compound & symmetry & method & average volume per atom [Å³ per atom] \\
\hline
La2PdAl4Ge2 & I4/mmm, No. 139 & r²SCAN & 21.0 \\
Ca3Mg & Cmcm & r²SCAN & 38.1 \\